Computed values

compound  case  functional  remark  result
O3≡Si• dangling bond near the SiO$_2$/Si$_{0.5}$Ge$_{0.5}$(001) interface, with the Si$_{0.5}$Ge$_{0.5}$ pseudomorphically strained to Si  3.6 Å into the amorphous SiO2 from interface 2, total charge 0, reaction: Si• + NH3 → Si-NH2 + H  r2SCAN+rVV10  one path at one site in one model; the bonds that change differ from those named; an end point may not be fully relaxed; more than one step, with one saddle converged; the products have a lower arrangement; not checked against measurements  reverse activation energy 0.10 eV
GaP(110) surface without adsorbates  reaction Mg (adatom) + Ga (top layer) → Mg (top layer) + Ga (adatom) (an adatom's exchange into the top layer), 1.25 nm² surface cell  RPBE//r2SCAN+rVV10  not checked against measurements  reverse activation energy 1.01 eV
AsGaIn≡As• defect near the interface of Al$_2$O$_3$ on As-ended In$_{0.5}$Ga$_{0.5}$As(001)  1.4 Å into the In0.5Ga0.5As from interface 2, the lower As-terminated (001) face of In0.5Ga0.5As against Al2O3, total charge 0, reaction: As-H + H2O → As-OH + H2  HISS  one path at one site in one model; an end point may not be fully relaxed; may include a change elsewhere in the stack; the climb out of an intermediate well exceeds this barrier; more than one step, with one saddle converged; not checked against measurements  reverse activation energy 0.66 eV
bare (111)-oriented Cu$_2$O substrate  etch step *Cu + *OH + HBr(g) → *Cu-Br + H2O(g) (HBr turning OH into H2O; once the site has reacted with 1 HBr), 1.24 nm² surface cell  r2SCAN+rVV10  not checked against measurements; a barrierless path may exist; a higher saddle may lie on the way; the saddle covers only a later part of the step; the saddle covers only part of the step; the surface is metastable, as it has a lower form  E(TS) − E(adsorbed products) 1.57 eV
otherwise H-terminated InN(0001)  reaction NH2* + H* → NH3(g) (recombinative desorption) at two neighbouring top atoms (In-NH2 and In-H), H-covered to 0.75 monolayer, 1.30 nm² periodic surface cell  r2SCAN+rVV10  this method missed its lab check on barriers; a structure isn't fully relaxed; its electronic state is in doubt; the surface rearranged as it relaxed  reverse activation barrier measured from the adsorbed final state 1.47 eV; energetic span of the reaction path, desorption included (largest rise from any state to a later one) 1.47 eV
V_O near the a-HfO$_2$/a-SiO$_2$ interface  2.9 Å into the amorphous HfO2 from interface 2, total charge +1, reaction: H in the O vacancy → the vacancy + H on a nearby anion  HISS  one path at one site in one model; the products have a lower arrangement; not checked against measurements  reverse activation energy 0.16 eV; reaction energy 3.34 eV
H/Ge(001)-(2×1), H-covered everywhere but the reaction site  reaction Si3H8(g) → Si2H5* + SiH3* (dissociative adsorption; Si2H5 goes to the Ge atom and SiH3 to the Sn atom) at the two atoms of one dimer (bare Ge and bare Sn), 2.56 nm² surface cell  rev-vdW-DF2//r2SCAN+rVV10  r2SCAN+rVV10 missed its lab check on barriers; one fragment hasn't reached its own site; other bonds change too  reverse activation energy 0.22 eV
F/Si(100)-(2×1) with F-Si-Si-F dimers  etch step F(g) → F (on the site's own Si), with the surface's Si-Si parted (the first reaction of F• near the Si-Si dimer bond of (*Si)2(*SiF)SiF; biaxially strained by -2%), 1.14 nm² surface cell  HSE06-D3(BJ)//r2SCAN+rVV10  this method missed its lab check on barriers; a barrierless path may exist; another bond may react more easily; semilocal DFT tends to lower or remove radicals' barriers; the etchant has already bound at the start; the saddle covers only part of the step; the saddle may be that of another motion  reverse activation energy 0.76 eV
near-interface Ga dangling bond backed by three As, HfO$_2$ on GaAs(110)  1.0 Å into the GaAs from interface 1, the upper (110) face of GaAs against HfO2, total charge 0, reaction: Ga• + H2O → Ga-OH + H  DFT-r2SCAN  one path at one site in one model; the released atom ends up bonded, not free; may include a change elsewhere in the stack; not checked against measurements  reverse activation energy 1.15 eV
bare NiO(100)  etch step SF4(g) → F (on 1 Ni) + SF3 (on 2 Ni and 1 O), with the surface's Ni-O parted (SF4 breaking its S-F bond), 1.38 nm² cell  r2SCAN+rVV10  not checked against measurements; no Hubbard U; the path starts from an adduct; the saddle covers only a later part of the step; the saddle covers only part of the step  reverse activation energy 0.15 eV
β-Si$_3$N$_4$(0001) terminated with 6.0 NH$_2$ and 6.0 NH groups per nm²  reaction Al-N-H* + SiH2I2 → Al-N-SiH2I* + HI (next cycle's ligand exchange; following N-H* + AlMe3 → N-AlMe2* + CH4 and then N-AlMe2* + NH3 → N-AlMe(NH2)* + CH4 and then N-AlMe(NH2)* + NH3 → N-Al(NH2)2* + CH4; the grafted Al is bonded to one N and two NH2 of the surface), 1.50 nm² supercell  HSE06-D3(BJ)//r2SCAN+rVV10  r2SCAN+rVV10 missed its lab check on barriers; a barrierless path may exist; a higher saddle may lie on the way; the saddle covers only a later part of the step; the saddle covers only part of the step  E(TS) − E(adsorbed products) 0.57 eV
C adatom dangling bond above a second-layer C, backed by three Si, near the nitrided SiO$_2$/4H-SiC interface on the polar faces  0.5 Å into the amorphous SiO2 from interface 1, the Si face, (0001), of 4H-SiC against nitrided SiO2, total charge 0, reaction: C-H → bare C + H in a nearby bond  DFT-HSE06  one path at one site in one model; the climb out of an intermediate well exceeds this barrier; more than one step, with one saddle converged; a lower spin state wasn't relaxed; this method missed its lab check  reverse activation energy 0.56 eV
bare Pt(111) surface  reaction AlMe3 → AlMe2* + Me* (dissociative adsorption), 1.07 nm² surface cell  RPBE//r2SCAN+rVV10  r2SCAN+rVV10 missed its lab check on barriers; a higher saddle may lie on the way; its electronic state is in doubt; other bonds change too; the saddle covers only a later part of the step; the saddle covers only part of the step  reverse activation energy 0.82 eV
ZnF$_2$(110) + 1 ZnF$_2$ unit  ligand transfer F* + Sn(acac)2 → acac* + SnF(acac), which hands acac to the added Zn atom (originally bonded to 5 F), 1.65 nm² surface cell  HSE06-D3(BJ)//r2SCAN+rVV10  r2SCAN+rVV10 missed its lab check on barriers; a higher saddle may lie on the way; a lower path may exist; the saddle covers only a later part of the step; the saddle covers only part of the step  backward barrier from an intermediate 0.47 eV
undercoordinated As with two Ga neighbours and one As neighbour near the Al$_2$O$_3$/GaAs(001) interface with an As-terminated GaAs  1.2 Å into the GaAs from interface 1, the upper As-terminated (001) face of GaAs against Al2O3, total charge 0, reaction: As• + HF → As-F + H  r2SCAN+rVV10  one path at one site in one model; the released atom ends up bonded, not free; an end point may not be fully relaxed; more than one step, with one saddle converged; not checked against measurements  reverse activation energy 0.95 eV
bare (10$\bar{1}$0)-oriented GaN substrate  etch step CCl4(g) → CCl3 (on 2 Ga) + Cl (on 1 Ga), where the CCl3 is held only through its Cl, with no bond from its C to the surface (CCl4 breaking its C-Cl bond), 0.99 nm² surface cell  rev-vdW-DF2//r2SCAN+rVV10  not checked against measurements; a far lower form of the product probably exists; a structure isn't fully relaxed; the path was followed in a higher electronic state  reverse activation energy -0.01 eV
α-cristobalite SiO$_2$(101) surface with 4.9 single silanol groups/nm²  reaction O-SiH2(NHtBu)* + MeOH → O-SiH2(OMe)* + tBuNH2 (co-reactant's ligand exchange; following O-H* + SiH2(NHtBu)2 → O-SiH2(NHtBu)* + tBuNH2; the grafted Si is bonded to one O of the surface), 1.63 nm² supercell  rev-vdW-DF2//r2SCAN+rVV10  r2SCAN+rVV10 missed its lab check on barriers; a higher saddle may lie on the way; the by-product is still bonded; the saddle covers only part of the step  E(TS) − E(adsorbed products) 0.11 eV
Br-Ge(111) surface with each top Ge atom singly terminated  etch step (*Ge)3GeBr + HF(g) → (*Ge)2GeBrF + *GeH (HF breaking the Ge-Ge back bond), 1.25 nm² surface cell  RPBE//r2SCAN+rVV10  r2SCAN+rVV10 missed its lab check on barriers; a higher saddle may lie on the way; other bonds change too; the product probably lies well above its usual form  reverse activation energy 0.90 eV
a-HfO$_2$ surface, F surface density 6.7 nm⁻²  etch step *HfF4 + HCl(g) → *HfF4-Cl + H (on 1 O), where Cl is shared with Hf (HCl splitting its H-Cl bond), 1.19 nm² cell, Hf site starting with 1.96, 2.03 and 2.03 Å bonds to O and 2.16, 2.18, 2.25 and 2.43 Å bonds to F  rev-vdW-DF2//r2SCAN+rVV10  not checked against measurements; a barrierless path may exist; a higher saddle may lie on the way; one patch of a glass that a learned potential made; one site of one small amorphous model; other bonds change too; the product isn't quite the equation's; the saddle covers only a later part of the step; the saddle covers only part of the step; the saddle may be that of another motion; the surface is metastable, as it has a lower form  reverse activation energy 0.53 eV
Si dangling bond (back-bonded to two Ge and one Si) near the HfO$_2$/SiO$_2$/Si$_{0.75}$Ge$_{0.25}$(001) interface with Si$_{0.75}$Ge$_{0.25}$ strained to Si  0.6 Å into the Si0.75Ge0.25 from interface 4, the lower (001) face of Si0.75Ge0.25 against SiO2, total charge -1, reaction: Si-H → bare Si + H in a nearby bond  HISS  one path at one site in one model; the bonds that change differ from those named; the same calculation in HSE06 missed its lab check  reverse activation energy 0.61 eV
S vacancy near the interface between amorphous HfO$_2$ and monolayer MoS$_2$, HfO$_2$ on top  1.5 Å into the monolayer MoS2 from interface 2, total charge +1, reaction: H in the S vacancy → the vacancy + H on a nearby anion  r2SCAN+rVV10  one path at one site in one model; the products have a lower arrangement; not checked against measurements  reverse activation energy 2.31 eV; reaction energy -0.64 eV
OSi2≡Si• centre near the SiO$_2$ interface on Si(001) (model 3)  0.7 Å into the Si from interface 2, total charge 0, reaction: Si• + H2O → Si-OH + H  RPBE  one path at one site in one model; the bonds that change differ from those named; the released atom ends up bonded, not free; only one step of a longer route, starting from an intermediate; not checked against measurements  reverse activation energy 0.80 eV
a Si dangling bond (backed by two Si and one O) near the interface of HfO2 on Si(001)  0.4 Å into the Si from interface 1, the upper (001) face of Si against HfO2, total charge +1, reaction: Si-H → bare Si + H in a nearby bond  DFT-HSE06  one path at one site in one model; this method missed its lab check  reverse activation energy 0.90 eV
SiO$_2$/Si$_{0.75}$Ge$_{0.25}$(110) strained to Si  Si dangling bond (backed by three Si, a centre of the Pb family) near the interface, 0.7 Å into the Si0.75Ge0.25 from interface 2, total charge -1, reaction: Si-H → H in one of that atom's back bonds  DFT-r2SCAN  one path at one site in one model; the end is hardly a minimum; a carrier stays in the bands, so the reacting atoms have another charge; the same calculation in HSE06 missed its lab check  reverse activation energy 0.00 eV; reaction energy 1.92 eV
Ge dangling bond back-bonded to three Ge atoms near the GeO$_2$/Ge(001) interface  1.5 Å into the Ge from interface 2, total charge 0, reaction: Ge• + H2O → Ge-OH + H  DFT-HSE06  one path at one site in one model; the end is hardly a minimum; the climb out of an intermediate well exceeds this barrier; more than one step, with one saddle converged; not checked against measurements  reverse activation energy 0.01 eV
V_O defect in the interface region of SiO$_2$ on Ge(001)  0.5 Å into the amorphous SiO2 from interface 1, total charge 0, reaction: Si-Ge + H2 → Si-H + H-Ge  DFT-r2SCAN  one path at one site in one model; an end point may not be fully relaxed; may include a change elsewhere in the stack; more than one step, with one saddle converged; not checked against measurements  reverse activation energy 1.64 eV
hydroxyl-covered (0001) face of hexagonal La$_2$O$_3$ with an areal density of 10.0 OH nm⁻²  reaction O-H* + MoO2Cl2 → O-MoO2Cl* + HCl (first ligand exchange), 1.20 nm² surface cell  ωB97M-V//r2SCAN+rVV10  r2SCAN+rVV10 missed its lab check on barriers; a higher saddle may lie on the way; a lower path may exist; the saddle covers only a later part of the step; the saddle covers only part of the step; the saddle may be that of another motion  backward barrier from an intermediate 0.09 eV
hydroxylated β-Ga$_2$O$_3$(010) with 5.8 terminal and 5.8 bridging OH/nm²  reaction O-In(NMe2)2* + H2O → O-In(NMe2)(OH)* + HNMe2 (co-reactant's ligand exchange; following O-H* + In(NMe2)3 → O-In(NMe2)2* + HNMe2; the grafted In is bonded to one O and two OH of the surface), 1.37 nm² surface cell  HSE06-D3(BJ)//r2SCAN+rVV10  r2SCAN+rVV10 missed its lab check on barriers; a barrierless path may exist; a higher saddle may lie on the way; the saddle covers only a later part of the step; the saddle covers only part of the step  reverse activation barrier measured from the adsorbed final state 0.00 eV
clean bixbyite-type In$_2$O$_3$(111)  etch step ClF3(g) → ClF2 (on 1 In and 1 O) + F (on 2 In) (ClF3 breaking its Cl-F bond), 1.78 nm² surface cell  r2SCAN+rVV10  not checked against measurements; a lower path may exist  reverse activation energy 2.29 eV
LiF(100) surface  ligand transfer F* + SiCl4 → Cl* + SiFCl3, which hands Cl to a top Li atom (originally bonded to 5 F), 1.18 nm² surface cell  r2SCAN+rVV10  this method missed its lab check on barriers; a higher saddle may lie on the way; a lower path may exist; the saddle covers only a later part of the step; the saddle covers only part of the step  reverse reaction barrier with the products still adsorbed 1.21 eV
pristine amorphous InGaZnO$_4$ surface  etch step *In + *OH + HBr(g) → *In-Br + H2O(g) (HBr turning OH into H2O, with its Br going to In; once the site has reacted with 1 HBr), 1.16 nm² surface cell  ωB97M-V//r2SCAN+rVV10  not checked against measurements; one patch of a glass that a learned potential made; other bonds change too; the path doesn't form the gaseous product; the reference surface relaxed to a lower form  reverse reaction barrier with the products still adsorbed 1.58 eV
ZrN (100) surface, no adsorbates  etch step *NH2 + *NH → *N + NH3(g) (NH3 forming from NH2 and a neighbouring NH; once the site has reacted with 3 HCl), 1.36 nm² surface cell  RPBE//r2SCAN+rVV10  not checked against measurements; a higher saddle may lie on the way; its electronic state is in doubt; the initial surface may have a lower form; the saddle covers only a later part of the step; the saddle covers only part of the step  reverse reaction barrier with the products still adsorbed 1.39 eV